TiO2 [I41/amd] (anatase structure) was studied in r²SCAN, where its a equals 3.777 Å and its cell parameter along the c axis equals 9.583 Å.
Within DFT-LDA, perovskite SrTiO3 with 4 Ca for Sr in 8 formula units (one quasi-random cell, (111) film at -2% biaxial strain, space group P1, pseudocubic axes a ≤ b ≤ c) (remark: not checked against measurements) is found to have an a of 3.781 Å, a b-axis length of 3.785 Å, a unit-cell edge length c of 3.793 Å and a formula-unit volume of 54.25 Å³.
Within DFT-LDA, rock-salt GaN co-doped with 4.17 at.% Sr and 4.17 at.% Si (cation basis) (relaxed lattice parameters and positions (zero stress), one Ga$_{44}$Sr$_{2}$Si$_{2}$N$_{48}$ SQS, no configurational averaging) (remark: not checked against measurements) is found to have a lattice constant a of 4.225 Å.
layered hexagonal AlN co-doped with 25 cat% Zn and 25 cat% Ge, held flat (relaxed lattice parameters and positions (zero stress), one Al$_{24}$Zn$_{12}$Ge$_{12}$N$_{48}$ SQS, no configurational averaging) was studied in r²SCAN (remark: not checked against measurements), where its lattice constant a equals 3.309 Å and its cell parameter c equals 4.420 Å.
Within r²SCAN, ZrO$_{2}$ (polar orthorhombic, No. 29) doped with Y and Mo on 6.25% and 3.12% of the cation sites respectively (relaxed lattice parameters and positions (zero stress), one Zr$_{29}$Y$_{2}$MoO$_{64}$ SQS, no configurational averaging) (remark: not checked against measurements) is found to have a lattice constant a of 5.301 Å, a b-axis lattice constant of 5.086 Å and a cell parameter c of 5.111 Å.
layered hexagonal ZnO co-doped with 25 cat% Li and 25 cat% Ga, held flat (relaxed lattice parameters and positions (zero stress), one Zn$_{24}$Li$_{12}$Ga$_{12}$O$_{48}$ SQS, no configurational averaging) was studied in GGA-PBEsol (remark: not checked against measurements), where its lattice constant a equals 3.404 Å and its cell parameter c equals 4.334 Å.
Within r²SCAN, wurtzite GaN with Mg on 16.7% of the cation sites and Hf on 16.7% of the cation sites ((0001) film at 0% biaxial strain, one quasi-random Ga32Mg8Hf8N48 cell) (remark: not checked against measurements) is found to have a lattice constant a of 3.285 Å and a cell parameter c of 5.223 Å.
polar orthorhombic (Pca21) ZrO2 with Na on 6.25% of the cation sites and compensating vacancies on 4.69% of the O sites (stress-free, one quasi-random Zr30Na2O61 cell) was studied in r²SCAN (remark: not checked against measurements), where its lattice constant a equals 5.262 Å, its b-axis lattice constant equals 5.081 Å and its cell parameter c equals 5.147 Å.
hexagonal AlN (layered, basal planes fixed flat) with site occupancies of 4.17% Zn (cation) and 4.17% O (anion) (relaxed lattice parameters and positions (zero stress), one Al$_{46}$Zn$_{2}$N$_{46}$O$_{2}$ SQS, no configurational averaging) was studied in DFT-LDA (remark: not checked against measurements), where its lattice constant a equals 3.280 Å and its cell parameter c equals 4.120 Å.
zinc blende AlN with Ca on 25% of the cation sites and Sn on 25% of the cation sites (stress-free, one quasi-random Al24Ca12Sn12N48 cell) was studied in r2SCAN+rVV10 (remark: not checked against measurements), where its lattice constant a equals 4.717 Å.
Within GGA-PBEsol, rock salt GaN with Dy on 4.17% of the cation sites (stress-free, one quasi-random Ga46Dy2N48 cell) (remark: not checked against measurements) is found to have a lattice constant a of 4.257 Å.
Within DFT-LDA, cubic zinc-blende Zn$_{0.67}$Mg$_{0.33}$O with Al substituted on 4.17% of the cation sites and 2.08% of the cation sites left vacant for charge compensation (relaxed lattice parameters and positions (zero stress), one Zn$_{29}$Mg$_{16}$Al$_{2}$O$_{48}$ SQS, no configurational averaging) (remark: not checked against measurements) is found to have a lattice constant a of 4.491 Å.
layered hexagonal Zn$_{0.67}$Mg$_{0.33}$O with In donors on 4.17% of the cation sublattice and compensating metal-site vacancies on 2.08% of it, flat layers imposed (relaxed lattice parameters and positions (zero stress), one Zn$_{29}$Mg$_{16}$In$_{2}$O$_{48}$ SQS, no configurational averaging) was studied in r2SCAN+rVV10 (remark: not checked against measurements), where its lattice constant a equals 3.457 Å and its cell parameter c equals 4.339 Å.
anatase TiO$_{2}$ co-doped with 1 Lu substituting for Ti and 1 interstitial H per 16 formula units (most stable configuration found, fully relaxed, Pm symmetry, ideal anatase axes, a ≤ b) was studied in DFT-LDA (remark: not checked against measurements), where its a equals 3.757 Å, its b-axis length equals 3.759 Å, its unit-cell edge length c equals 9.601 Å, its formula-unit volume equals 33.89 Å³ and its maximum absolute deviation of the lattice angles α, β, γ from 90° equals 0.3 degrees.
Within GGA-PBEsol, perovskite CaTiO3 with 1 C for Ti in 8 formula units (stress-free, space group P1, pseudocubic axes a ≤ b ≤ c) (remark: not checked against measurements) is found to have an a of 3.799 Å, a b-axis length of 3.815 Å, a unit-cell edge length c of 3.829 Å, a formula-unit volume of 55.46 Å³, a mean interoctahedral B–X–B bond angle of 151.7 degrees and a maximum absolute deviation of the lattice angles α, β, γ from 90° of 1.8 degrees.
cubic CaO [Fm$\bar{3}$m] was studied in GGA-PBEsol, where its a equals 4.764 Å.
rock-salt AlN co-doped with 4.17 at.% Be and 4.17 at.% Sn (cation basis) (relaxed lattice parameters and positions (zero stress), one Al$_{44}$Be$_{2}$Sn$_{2}$N$_{48}$ SQS, no configurational averaging) was studied in DFT-LDA (remark: not checked against measurements), where its lattice constant a equals 4.037 Å.
Within r2SCAN+rVV10, rock-salt GaN co-doped with 8.33 at.% Be and 8.33 at.% Sn (cation basis) (relaxed lattice parameters and positions (zero stress), one Ga$_{40}$Be$_{4}$Sn$_{4}$N$_{48}$ SQS, no configurational averaging) (remark: not checked against measurements) is found to have a lattice constant a of 4.247 Å.
Within r²SCAN, layered hexagonal AlN co-doped with 16.7 cat% Mg and 16.7 cat% Si, held flat (epitaxial constraint: wurtzite-phase (0001), biaxial strain +2%, single quasirandom configuration, Al$_{32}$Mg$_{8}$Si$_{8}$N$_{48}$) (remark: not checked against measurements) is found to have a lattice constant a of 3.183 Å and a cell parameter c of 4.326 Å.
Within r²SCAN, layered hexagonal GaN co-doped with 2.08 cat% Li and 4.17 cat% Ti, held flat (relaxed lattice parameters and positions (zero stress), one Ga$_{45}$Ti$_{2}$LiN$_{48}$ SQS, no configurational averaging) (remark: not checked against measurements) is found to have a lattice constant a of 3.308 Å and a cell parameter c of 4.721 Å.
Within r²SCAN, layered hexagonal AlN co-doped with 8.33 cat% Li and 8.33 cat% P, held flat (relaxed lattice parameters and positions (zero stress), one Al$_{40}$Li$_{4}$P$_{4}$N$_{48}$ SQS, no configurational averaging) (remark: not checked against measurements) is found to have a lattice constant a of 3.289 Å and a cell parameter c of 4.115 Å.
Within r²SCAN, layered hexagonal (held flat) Zn0.67Mg0.33O with Se on 4.17% of the anion sites (stress-free, one quasi-random Zn32Mg16O46Se2 cell) (remark: not checked against measurements) is found to have a lattice constant a of 3.466 Å and a cell parameter c of 4.475 Å.
Within DFT-LDA, perovskite SrTiO$_{3}$:Ca,Hf (2 Ca_Sr + 2 Hf_Ti per 8 f.u.) (SG P1, 1 SQS cell, unstressed, pc axes a ≤ b ≤ c) (remark: not checked against measurements) is found to have an a of 3.873 Å, a b-axis length of 3.877 Å, a unit-cell edge length c of 3.908 Å and a formula-unit volume of 58.68 Å³.
Within DFT-LDA, layered hexagonal ZnO co-doped with 16.7 cat% Na and 16.7 cat% Ga, held flat (relaxed lattice parameters and positions (zero stress), one Zn$_{32}$Na$_{8}$Ga$_{8}$O$_{48}$ SQS, no configurational averaging) (remark: not checked against measurements) is found to have a lattice constant a of 3.435 Å and a cell parameter c of 4.350 Å.
Within GGA-PBEsol, layered hexagonal AlN co-doped with 16.7 cat% Ca and 16.7 cat% Ti, held flat (epitaxial constraint: wurtzite-phase (0001), biaxial strain +1%, single quasirandom configuration, Al$_{32}$Ca$_{8}$Ti$_{8}$N$_{48}$) (remark: not checked against measurements) is found to have a lattice constant a of 3.287 Å and a cell parameter c of 4.475 Å.
perovskite SrTiO3 with 2 Ba for Sr and 2 Zr for Ti in 8 formula units (one quasi-random cell, stress-free, space group Cc, pseudocubic axes a ≤ b ≤ c) was studied in r2SCAN+rVV10 (remark: not checked against measurements), where its a equals 3.974 Å, its b-axis length equals 3.974 Å, its unit-cell edge length c equals 4.001 Å, its formula-unit volume equals 63.20 Å³, its mean interoctahedral B–X–B bond angle equals 167.6 degrees and its maximum absolute deviation of the lattice angles α, β, γ from 90° equals 0.2 degrees.
Within r2SCAN+rVV10, polar orthorhombic (Pca21) Hf0.5Zr0.5O2 with Ti on 12.5% of the cation sites ((111) film at -2% biaxial strain, one quasi-random Hf14Zr14Ti4O64 cell) (remark: not checked against measurements) is found to have a lattice constant a of 5.181 Å, a b-axis lattice constant of 4.962 Å and a cell parameter c of 5.002 Å.
Within GGA-PBEsol, zinc and zirconium co-doped zinc blende Al$_{0.75}$Sc$_{0.25}$N, 2.08 at.% Zn and 2.08 at.% Zr on the cation sublattice (relaxed lattice parameters and positions (zero stress), one Al$_{34}$Sc$_{12}$ZrZnN$_{48}$ SQS, no configurational averaging) (remark: not checked against measurements) is found to have a lattice constant a of 4.510 Å.
When HfB2 (P6/mmm) is measured, a = 3.14, c = 3.47 Å (C32). Within GGA-PBEsol, hexagonal HfB$_{2}$ [P6/mmm] (in the AlB$_{2}$ structure) is found to have an a of 3.129 Å and a cell parameter along the c axis of 3.454 Å.
anatase TiO$_{2}$ co-doped with 1 Sc and 1 Sb on Ti sites per 16 formula units (most stable configuration found, fully relaxed, Pm symmetry, ideal anatase axes, a ≤ b) was studied in GGA-PBEsol (remark: not checked against measurements), where its a equals 3.789 Å, its b-axis length equals 3.793 Å, its unit-cell edge length c equals 9.658 Å and its formula-unit volume equals 34.70 Å³.